Computed values

Calculations on the (101) surface of AgNiZr₄ (#124) (4.1 Å film) with GGA-PBEsol yield a DOS near EF (about ±0.2 eV) of 1.409 states/eV per atom.
Calculations on the (110) surface of Mo₂NiRh (#47) (6.6 Å film) with vdW-DF-cx yield a DOS near EF (about ±0.2 eV) of 1.174 states/eV per atom.